## La2RhO2 (I4/mmm)
r²SCAN results
D_calc: 6.75 g/cc
energy of cohesion: 6.13 eV per atom
DOS(EF): 0.282 per eV per atom